{"compound": "clean (100)-oriented TiN surface", "system": "surface Ti atom (bonded to 5 N, and to C of the adsorbate; 0.1 Å above the adsorbate-free surface's top heavy atom; one of 2 alike) beside intact adsorbed C2H2, coverage 0.86 per nm²", "method": "r2SCAN ΔSCF on r2SCAN+rVV10 geometries", "remark": "its lab check passed, but had no case like this", "ΔBE(Ti 2p3/2) vs. the substrate peak [eV]": 0.29, "initial-state part of BE(Ti 2p3/2) − BE(substrate Ti 2p3/2) [eV]": 0.24, "Ti 2p3/2 XPS shift due to final-state effects, measured from the substrate's own peak [eV]": 0.05}
{"compound": "hydroxylated anatase TiO₂ (001) facet with 4.7 singly coordinated OH groups per nm²", "system": "surface Ti atom (bonded to 5 O, and to Cl of the adsorbate; 1.6 Å below the adsorbate-free surface's top heavy atom; one of 3 alike) beside intact adsorbed ZrCl4, coverage 0.78 per nm²", "method": "PBEsol ΔSCF on r2SCAN+rVV10 geometries", "remark": "its lab check passed, but had no case like this; the real surface's full reconstruction is left out; less sure, as electrons probably drifted into a level that the hole pulls down; less sure for a transition metal in a compound", "ΔBE(Ti 2p3/2) vs. the substrate peak [eV]": -0.16}